First-principles data

AlMe2Cl adsorbed on amorphous InGaZnO4 with 6.9 OH per nm², molecularly adsorbed at 0.86 per nm² | ωB97M-V//r²SCAN+rVV10 (remark: not checked against measurements; one small patch, and a learned potential made the glass; counts from the monomer, though the vapour can be largely dimers; the surface is metastable, as it has a lower form; a bond of the surface opens) | Ead (negative values indicate attraction to the surface) -2.27 eV